* Mo<sub>3</sub>W<sub>3</sub>Ta (space group Cm), +1% biaxial strain parallel to (001), zero out-of-plane strain: SevenNet-0 (machine-learned potential) energy relative to the unstrained structure 5.575 meV per atom, ⟨σ<sub>∥</sub>⟩ (tension positive) 5.309 GPa
* ordered TiGe<sub>0.5</sub>Si<sub>1.5</sub> (space group C2), -4.5% biaxial strain parallel to (001), zero out-of-plane strain: PET-OMat-S (machine-learned potential) energy relative to the unstrained structure 62.33 meV per atom, ⟨σ<sub>∥</sub>⟩ (tension positive) -17.10 GPa